Calculated properties

* TaRu3, (0001) slab, thickness ~9 Å, Al replacing the outermost Ru atoms: HSE06 theoretical VBM–CBM gap 0.00 eV
* VMoS2Te2 (Cm, no. 8): r2SCAN+D3(BJ) theoretical VBM–CBM gap 0.00 eV
* ordered Sn0.3125Ge0.3125Si0.375 (P1, no. 1), Sn_Ge^0 defect (site 1 of 5), 32 atoms per supercell, pure elements as reference: rev-vdW-DF2 (remark: doubtful: it includes the strain energy of another functional's geometry) E_f 0.29 eV
* CuGe (P63/mmc), (11-20) surface, 11.3 Å film: HSEsol+SOC theoretical VBM–CBM gap 0.00 eV
* Ag4CuIn (P3m1), (11-20) surface, 8.8 Å film: r2SCAN theoretical VBM–CBM gap 0.00 eV
* MgTi2Pd9 (P4/mmm, no. 123): PBEsol mean density of states in a window of roughly ±0.4 eV centred on EF 0.618 states/eV per atom
* Sc2FePt (P4/mmm, no. 123): HSE06 theoretical VBM–CBM gap 0.00 eV
* SnSi10C (Pm), neutral Si-on-C antisite, 72-atom cell, from the pure elements: HSE06 (remark: doubtful: it includes the strain energy of another functional's geometry) E_f -1.88 eV
* MgLa2Pt3Sn4 (C222, no. 21), Bi_Sn defect (site 3 of 3), 1 out of 12: HSE03 mean density of states in a window of roughly ±0.4 eV centred on EF 0.315 states/eV per atom
* TiNbCN (P-6m2, no. 187): PET-MAD-S 1.6 (machine-learned potential) bulk modulus 210 GPa
* Ta4Nb4Mo (I4/mmm), (110) surface, 13.8 Å film: PBEsol surface energy γ 2.42 J/m^2
* Pb3SnSe2Te2 (P4mm, no. 99), Li_Sn defect, 1 out of 4: optB88-vdW (remark: doubtful: it includes the strain energy of another functional's geometry) ΔE_sub -0.77 eV
* Mg3IrCu (100) surface (Cmcm, no. 63), t_film = 4.4 Å: PBEsol surface energy γ 1.07 J/m^2
* UCu2P2 (11-20) surface (P-3m1, no. 164), t_film = 3.8 Å: PBEsol WF 3.89 eV
* Ni3Cu5 (Cmmm): PET-OMat-S (machine-learned potential) formation energy 0.02 eV atom⁻¹
* Sc3RuPt2 (P4/mmm), (110) surface, 9.3 Å film: HSEsol (remark: doubtful) mean density of states in a window of roughly ±0.2 eV centred on EF 0.382 states/eV per atom